Calculated properties

We ran AM05 on ordered ScSe₀.₅Te₀.₅ (space group R3̄m) and found that its heat of formation is -1.40 eV per atom. We ran PET-OMat-S (machine-learned potential) on BaRu2Cd (space group R-3m) and found that its heat of formation is 0.33 eV per atom.